- the gas-phase dissociation CH2BrI⁻ (in loosely held pieces) → CH2I⁻ + Br: ωB97M-V//ωB97X-D3(BJ) (remark: not checked against measurements) dissociation energy at 0 K 2.70 eV
- clean GaN(000$\bar{1}$) with a 2×2 Ga-adatom reconstruction, reaction H2O(g) → OH* + H* (dissociative adsorption; OH goes to the Ga adatom and H to the N rest atom) at an adatom and the nearest rest atom (bare Ga and bare N), 1.05 nm² cell: r2SCAN+rVV10 zero-point energy correction to the reaction energy from the separated reactants to the product 0.10 eV